Calculated properties

With r2SCAN ΔSCF on r2SCAN+rVV10 geometries, we obtain for an O atom (in OH; bonded to H, and to 3 Ag of the surface) of the adsorbed product of the step H2O → OH* + H* (H2O dissociates at a bond to H) on bare Ag(111) (coverage 0.87 per nm²) (remark: not checked against measurements; the product may have lower forms) an O 1s BE shift from O with 2 bonded H neighbors in H2O vapor (WF of the adsorbate-free surface added) of -5.30 eV, an initial-state O 1s binding energy shift (vs. O bound to 2 H in gaseous H2O, work function of the adsorbate-free surface added) of -0.23 eV and a final-state (FS) term of the O 1s CLS (ref. O bound to 2 H in H2O gas, adsorbate-free surface WF added) of -5.07 eV.
Calculations on an O atom (neighbours Zn at 1.88 Å (which has 3 O), Zn at 2.03 Å (4 O), Zn at 2.03 Å (5 O), In at 2.15 Å (6 O)) in amorphous In-Zn mixed oxide with a molar In-to-Zn ratio of 1:5 (defect-free, melt-quenched sample 6, broadened by 1 eV, energy scale aligned to the experimental peak of ZnO) with r2SCAN with a full core hole (remark: not checked against measurements; a learned potential made the glass) yield an O K-edge XANES peak height (absolute cross section, peak 1 of 3) of 0.82 Mb, a cross section at the 2nd of 3 maxima in the O K-edge NEXAFS of 0.80 Mb and an oxygen K-edge X-ray absorption cross section at peak 3 of 3 of 0.55 Mb.